Computed values

[DFT-r2SCAN] SrLa₄N₅ (Immm): electric field gradient V_zz at Sr = 4.94 ×10²¹ V/m², η of the EFG at Sr = 0.91, absolute value of the nuclear quadrupole coupling constant of strontium = 36.4 MHz, position of the highest-frequency peak in the strontium NQR spectrum = 5.64 MHz
[DFT-r2SCAN] Li₂TiOS₂ (P2₁/c): electric field gradient V_zz at Ti = -2.75 ×10²¹ V/m², η of the EFG at Ti = 0.23, absolute value of the nuclear quadrupole coupling constant of titanium = 16.4 MHz, position of the highest-frequency peak in the titanium NQR spectrum = 3.50 MHz, electric field gradient V_zz at O = -0.69 ×10²¹ V/m², η of the EFG at O = 0.90
[r2SCAN+rVV10] Sr3RhP2 (Pnma): electric field gradient V_zz at Rh = 11.8 ×10²¹ V/m², η of the EFG at Rh = 0.01
[r2SCAN+U] BaPu₂O₄ (Fd3̄m): electric field gradient V_zz at Ba = 0.00 ×10²¹ V/m², electric field gradient V_zz at O = -0.77 ×10²¹ V/m², η of the EFG at O = 0.00, absolute value of the nuclear quadrupole coupling constant of oxygen = 0.479 MHz, position of the highest-frequency peak in the oxygen NQR spectrum = 0.144 MHz
[r2SCAN+rVV10] Cs₃YSb₂ (Ibam): electric field gradient V_zz at Y = -4.79 ×10²¹ V/m², η of the EFG at Y = 0.19, electric field gradient V_zz at Sb = 6.81 ×10²¹ V/m², η of the EFG at Sb = 0.24, absolute value of the nuclear quadrupole coupling constant of antimony = 89.4 MHz, position of the highest-frequency peak in the antimony NQR spectrum = 26.5 MHz
[DFT-r2SCAN] CrSb₂ (chromium diantimonide) (C2/c): electric field gradient V_zz at Cr = 1.53 ×10²¹ V/m², η of the EFG at Cr = 0.81, absolute value of the nuclear quadrupole coupling constant of chromium = 5.53 MHz, position of the highest-frequency peak in the chromium NQR spectrum = 3.06 MHz, electric field gradient V_zz at Sb = -28.5 ×10²¹ V/m², η of the EFG at Sb = 0.88
[r2SCAN+rVV10] K3TaI2Cl6 (C2/m): electric field gradient V_zz at Ta = -7.89 ×10²¹ V/m², η of the EFG at Ta = 0.43, absolute value of the nuclear quadrupole coupling constant of tantalum = 605 MHz, position of the highest-frequency peak in the tantalum NQR spectrum = 127 MHz, electric field gradient V_zz at I = 9.25 ×10²¹ V/m², η of the EFG at I = 0.03
[r2SCAN+rVV10] SrMgTe₂ (Pnma): electric field gradient V_zz at Sr = 2.75 ×10²¹ V/m², η of the EFG at Sr = 0.04, absolute value of the nuclear quadrupole coupling constant of strontium = 20.2 MHz, position of the highest-frequency peak in the strontium NQR spectrum = 3.37 MHz, electric field gradient V_zz at Mg = 0.84 ×10²¹ V/m², η of the EFG at Mg = 0.93
[DFT-r2SCAN] Ca₂YAu (P4mm): electric field gradient V_zz at Y = 2.37 ×10²¹ V/m², η of the EFG at Y = 0.00
[r2SCAN+U+rVV10] K₂WBr₂Cl₄ (I4/m): electric field gradient V_zz at Br = 25.3 ×10²¹ V/m², η of the EFG at Br = 0.00, absolute value of the nuclear quadrupole coupling constant of bromine = 189 MHz, position of the highest-frequency peak in the bromine NQR spectrum = 94.5 MHz, electric field gradient V_zz at Cl = 11.3 ×10²¹ V/m², η of the EFG at Cl = 0.34
[DFT-r2SCAN] Nd₂MgGe₂ (P4/mbm): electric field gradient V_zz at Mg = -0.36 ×10²¹ V/m², η of the EFG at Mg = 0.00, absolute value of the nuclear quadrupole coupling constant of magnesium = 1.73 MHz, position of the highest-frequency peak in the magnesium NQR spectrum = 0.519 MHz, electric field gradient V_zz at Ge = -8.93 ×10²¹ V/m², η of the EFG at Ge = 0.98
[DFT-r2SCAN] RbNdTa2O7 (P4/mmm): electric field gradient V_zz at Rb = 1.99 ×10²¹ V/m², η of the EFG at Rb = 0.00, absolute value of the nuclear quadrupole coupling constant of rubidium = 6.41 MHz, position of the highest-frequency peak in the rubidium NQR spectrum = 3.20 MHz, electric field gradient V_zz at Ta = -13.6 ×10²¹ V/m², η of the EFG at Ta = 0.00
[DFT-r2SCAN] Ba₃Pd₂Sn₄ (C2/m): electric field gradient V_zz at Pd = 6.24 ×10²¹ V/m², η of the EFG at Pd = 0.78, absolute value of the nuclear quadrupole coupling constant of palladium = 99.6 MHz, position of the highest-frequency peak in the palladium NQR spectrum = 27.3 MHz
[DFT-r2SCAN] BaSc₂Si₃O₁₀ (P2₁/m): electric field gradient V_zz at Ba = 12.8 ×10²¹ V/m², η of the EFG at Ba = 0.06, absolute value of the nuclear quadrupole coupling constant of barium = 73.2 MHz, position of the highest-frequency peak in the barium NQR spectrum = 36.6 MHz, electric field gradient V_zz at Sc = 2.69 ×10²¹ V/m², η of the EFG at Sc = 0.89
[r2SCAN+rVV10] Li₃Sr₂HgSb₄ (P4̄m2): electric field gradient V_zz at Sr = -1.59 ×10²¹ V/m², η of the EFG at Sr = 0.98, absolute value of the nuclear quadrupole coupling constant of strontium = 11.7 MHz, position of the highest-frequency peak in the strontium NQR spectrum = 1.79 MHz
[DFT-r2SCAN] CoZnSb (Pnma): electric field gradient V_zz at Co = -1.60 ×10²¹ V/m², η of the EFG at Co = 0.84, absolute value of the nuclear quadrupole coupling constant of cobalt = 16.2 MHz, position of the highest-frequency peak in the cobalt NQR spectrum = 3.22 MHz, electric field gradient V_zz at Zn = -5.58 ×10²¹ V/m², η of the EFG at Zn = 0.74